Simulation summary

Compound, Space group, System, Method, Remark, Isotropic part of the ¹⁷O hyperfine tensor [MHz], Anisotropic part b of the ¹⁷O hyperfine interaction (A∥ = a_iso + 2b) [MHz], Site spin magnetisation (Voronoi-cell integration) [electrons], net s-electron spin within the atom's projector augmented-wave sphere [electrons], Integrated p spin density inside the atomic PAW sphere [electrons]
α-Al2O3, R-3c, "Ge on Al's site next to Ge on Al's site, charge +1, spin 1/2, about C3 symmetry, nucleus: O with 3 Al at 1.85 to 2.00 Å and 1 Ge at 1.89 Å, 1.89 Å from the atom with the most spin, mean of 3 alike", DFT-HSE06, this charge is never the stable one, -125, -18.8, 0.110, 0.014, 0.088